Computed values

crystal  space group  case  functional  result
orthorhombic La2BiGaO6  Cmc21  temperature: 300  Boltzmann equation in PET-MAD, on a structure that the potential relaxed and DFT didn't  phonon thermal conductivity in the direction of highest conductivity at 300 K from Boltzmann transport calculations with an ML potential 2.08 W/(m K); ratio of maximum to minimum directional lattice thermal conductivity at 300 K from the Boltzmann transport equation with a machine learning interatomic potential 1.65; avg. phonon linewidth/frequency (300 K, BTE, ML potential) 4.55 %
tetragonal Cs2AgAl5Sb6  P-4m2  temperature: 300  Boltzmann equation in PET-MAD, on a structure that the potential relaxed and DFT didn't  phonon thermal conductivity in the direction of highest conductivity at 300 K from Boltzmann transport calculations with an ML potential 1.38 W/(m K); phonon thermal conductivity κph in the direction where it is lowest, from the Boltzmann equation with an ML potential at 300 K 1.27 W/(m K); ratio of maximum to minimum directional lattice thermal conductivity at 300 K from the Boltzmann transport equation with a machine learning interatomic potential 1.09; isotropic average of κl at 300 K in the absence of isotopic disorder (MLFF-based Boltzmann transport calculation) 1.31 W/(m K); relative weight of the Wigner coherence term in κ_lat at 300 K (BTE with an ML interatomic potential) 6.29 %; proportion of heat-carrying phonon scattering due to 4-phonon interactions at 300 K (Peierls-Boltzmann equation, machine-learning force field) 23.8 %